Calculated properties

Crystal, Space group, Functional, Calculated energy band gap [eV]
hafnium zirconium titanium nitride HfZrTi2N4, Cmmm, DFT-r2SCAN, 0.00